According to r²SCAN+SOC, lanthanum incorporated on the yttrium sublattice (14-fold site) in tetragonal Y4RuPt3 (space group #123) (1 in 16) has a mean density of states in a window of roughly ±0.4 eV centred on EF of 0.423 states/eV per atom.
According to r²SCAN, P substituting for N (site 4 of 4) in Zr8N7 (space group C2/m) (1 in 14) has a mean density of states in a window of roughly ±0.4 eV centred on EF of 0.336 states/eV per atom.
According to GGA-PBEsol, rhombohedral MgSnIn4S8 (space group #160) has a mean density of states in a window of roughly ±0.4 eV centred on EF of 0.197 states/eV per atom.
According to r²SCAN+rVV10+SOC, tin incorporated on the indium sublattice in monoclinic Hf5NbIn2 (space group #12) (1 in 8) has a mean density of states in a window of roughly ±0.4 eV centred on EF of 0.801 states/eV per atom.